According to r²SCAN+rVV10, NaYZnCl6 (P-31c) has a field gradient Vzz (Zn) of -0.21 ×10²¹ V/m², a field gradient's asymmetry (Zn) of 0.00, a quadrupole coupling size (Zn) of 0.614 MHz, a highest NQR line (Zn) of 0.184 MHz, a field gradient Vzz (Cl) of -6.73 ×10²¹ V/m² and a field gradient's asymmetry (Cl) of 0.73.

At the r2SCAN level, SrMg2Zn9 (R-3m) shows a field gradient Vzz (Sr) of 2.17 ×10²¹ V/m², a field gradient's asymmetry (Sr) of 0.00, a quadrupole coupling size (Sr) of 16.0 MHz, a highest NQR line (Sr) of 2.67 MHz and a field gradient Vzz (Mg) of 0.01 ×10²¹ V/m².

According to r²SCAN+U, LiTb2FeO6 (R-3) has a field gradient Vzz (O) of 8.00 ×10²¹ V/m², a field gradient's asymmetry (O) of 0.36, a quadrupole coupling size (O) of 4.95 MHz and a highest NQR line (O) of 1.45 MHz.

According to r2SCAN, Pt2AuZn (P4/mmm) has a field gradient Vzz (Zn) of -2.12 ×10²¹ V/m², a field gradient's asymmetry (Zn) of 0.00, a quadrupole coupling size (Zn) of 6.26 MHz and a highest NQR line (Zn) of 1.88 MHz.

According to r²SCAN+rVV10, Na2LaCeSe4 (P2/m) has a field gradient Vzz (La) of 3.47 ×10²¹ V/m², a field gradient's asymmetry (La) of 0.09, a quadrupole coupling size (La) of 17.3 MHz and a highest NQR line (La) of 3.70 MHz.

According to r²SCAN+rVV10, Ag2GeF8 (C2/m) has a field gradient Vzz (Ag) of 20.5 ×10²¹ V/m², a field gradient's asymmetry (Ag) of 0.19, a field gradient Vzz (Ge) of 3.85 ×10²¹ V/m², a field gradient's asymmetry (Ge) of 0.04, a quadrupole coupling size (Ge) of 18.3 MHz and a highest NQR line (Ge) of 3.04 MHz.

At the r2SCAN level, Zr2SnN (R-3m) shows a field gradient Vzz (N) of 0.22 ×10²¹ V/m², a field gradient's asymmetry (N) of 0.00, a quadrupole coupling size (N) of 0.111 MHz and a highest NQR line (N) of 0.083 MHz.

According to r2SCAN, Au5AlSn4 (P-1) has a field gradient Vzz (Al) of -2.92 ×10²¹ V/m², a field gradient's asymmetry (Al) of 0.74, a quadrupole coupling size (Al) of 10.3 MHz and a highest NQR line (Al) of 2.85 MHz.

At the r²SCAN+rVV10 level, Ta3WSe8 (Cm) shows a field gradient Vzz (W) of 15.1 ×10²¹ V/m² and a field gradient's asymmetry (W) of 0.83.

At the r²SCAN+rVV10 level, NaPb2YBr8 (P2/m) shows a field gradient Vzz (Y) of -1.49 ×10²¹ V/m² and a field gradient's asymmetry (Y) of 0.20.

At the r2SCAN level, Fe2PdPt6 (C2/m) shows a field gradient Vzz (Fe) of -1.43 ×10²¹ V/m², a field gradient's asymmetry (Fe) of 0.24, a field gradient Vzz (Pd) of -4.25 ×10²¹ V/m², a field gradient's asymmetry (Pd) of 0.50, a quadrupole coupling size (Pd) of 67.8 MHz and a highest NQR line (Pd) of 19.5 MHz.

At the r2SCAN level, CsRbGeO2S (C2/m) shows a field gradient Vzz (S) of 16.2 ×10²¹ V/m², a field gradient's asymmetry (S) of 0.15, a quadrupole coupling size (S) of 27.1 MHz and a highest NQR line (S) of 13.6 MHz.

According to r2SCAN, Y2NiC4 (Ibam) has a field gradient Vzz (Y) of -2.29 ×10²¹ V/m², a field gradient's asymmetry (Y) of 0.75, a field gradient Vzz (Ni) of 1.37 ×10²¹ V/m², a field gradient's asymmetry (Ni) of 0.03, a quadrupole coupling size (Ni) of 5.38 MHz and a highest NQR line (Ni) of 2.69 MHz.

According to r²SCAN+rVV10, RbTlSiSe3 (C2/m) has a field gradient Vzz (Rb) of 2.84 ×10²¹ V/m², a field gradient's asymmetry (Rb) of 0.11, a quadrupole coupling size (Rb) of 9.18 MHz, a highest NQR line (Rb) of 4.60 MHz, a field gradient Vzz (Tl) of -11.6 ×10²¹ V/m² and a field gradient's asymmetry (Tl) of 0.45.

At the r2SCAN level, BaTe3O8 (C2/c) shows a field gradient Vzz (Ba) of 11.3 ×10²¹ V/m², a field gradient's asymmetry (Ba) of 0.16, a quadrupole coupling size (Ba) of 64.6 MHz and a highest NQR line (Ba) of 32.4 MHz.

At the r2SCAN level, ordered SrCuAs0.5P0.5 (P-6m2) shows a field gradient Vzz (Sr) of -2.32 ×10²¹ V/m², a field gradient's asymmetry (Sr) of 0.00, a quadrupole coupling size (Sr) of 17.1 MHz, a highest NQR line (Sr) of 2.85 MHz, a field gradient Vzz (As) of -2.24 ×10²¹ V/m² and a field gradient's asymmetry (As) of 0.00.

At the r²SCAN+U+rVV10 level, Fr2MoI6 (Fm-3m) shows a field gradient Vzz (Fr) of 0.01 ×10²¹ V/m², a field gradient Vzz (I) of 23.6 ×10²¹ V/m², a field gradient's asymmetry (I) of 0.00, a quadrupole coupling size (I) of 393 MHz and a highest NQR line (I) of 118 MHz.

At the r2SCAN level, La8RhAl2 (Immm) shows a field gradient Vzz (Rh) of -13.0 ×10²¹ V/m², a field gradient's asymmetry (Rh) of 0.11, a field gradient Vzz (Al) of -0.61 ×10²¹ V/m², a field gradient's asymmetry (Al) of 0.19, a quadrupole coupling size (Al) of 2.15 MHz and a highest NQR line (Al) of 0.642 MHz.

At the r2SCAN level, cubic double perovskite Ba2GdRuO6 shows a field gradient Vzz (Ba) of 0.21 ×10²¹ V/m², a field gradient's asymmetry (Ba) of 0.04, a quadrupole coupling size (Ba) of 1.20 MHz, a highest NQR line (Ba) of 0.598 MHz, a field gradient Vzz (Gd) of -0.31 ×10²¹ V/m² and a field gradient's asymmetry (Gd) of 0.05.

According to r2SCAN, Sc2Ru5ZnSi2 (P4/mbm) has a field gradient Vzz (Sc) of -2.25 ×10²¹ V/m², a field gradient's asymmetry (Sc) of 0.52, a quadrupole coupling size (Sc) of 12.0 MHz, a highest NQR line (Sc) of 2.50 MHz, a field gradient Vzz (Zn) of 1.11 ×10²¹ V/m² and a field gradient's asymmetry (Zn) of 0.00.

According to r²SCAN+U+rVV10, C3H9Cl3MnN2O2 (Pca21) has a field gradient Vzz (Mn) of 2.15 ×10²¹ V/m², a field gradient's asymmetry (Mn) of 0.64, a quadrupole coupling size (Mn) of 17.2 MHz and a highest NQR line (Mn) of 4.82 MHz.

At the r2SCAN level, Pt2GaCrO8 (Cmmm) shows a field gradient Vzz (Ga) of 3.22 ×10²¹ V/m², a field gradient's asymmetry (Ga) of 0.61, a quadrupole coupling size (Ga) of 13.3 MHz, a highest NQR line (Ga) of 7.05 MHz, a field gradient Vzz (Cr) of -6.64 ×10²¹ V/m² and a field gradient's asymmetry (Cr) of 0.75.

According to r2SCAN, Sc3Mg2Co (Cmmm) has a field gradient Vzz (Mg) of 0.78 ×10²¹ V/m², a field gradient's asymmetry (Mg) of 0.45, a quadrupole coupling size (Mg) of 3.76 MHz, a highest NQR line (Mg) of 1.09 MHz, a field gradient Vzz (Co) of -1.93 ×10²¹ V/m² and a field gradient's asymmetry (Co) of 0.56.

At the r²SCAN+rVV10 level, Ca8As5Se (I-4) shows a field gradient Vzz (Se) of 3.97 ×10²¹ V/m² and a field gradient's asymmetry (Se) of 0.00.